Q: What does r²SCAN give for a regular Si-O bond near the interface of SiO2 on the polar faces of GaN (1.3 Å into the amorphous SiO2 from interface 1, the Ga face, (0001), of GaN against SiO2, total charge 0, reaction: among the atoms of Si-O + H2, a step that breaks Ga-O and H-H and forms Ga-H and O-H) (remark: one path at one site in one model; a more direct path may be much lower; not checked against measurements)?
A: The energy of the transition state relative to the neutral site alone and H2 in the gas is 2.62 eV.